DFT results

Task: estimate the optB88-vdW on rev-vdW-DF2 geometries result for an ordered monolayer of the amine C4H11N (R-NH2 → RNH2*, R = butyl) on clean Cu(111) (remark: not checked against measurements; a small difference, which magnifies errors).
Answer: grafting energy per additional molecule between grafting densities of 3.64 and 4.55 nm⁻² (negative = favourable) -0.8 eV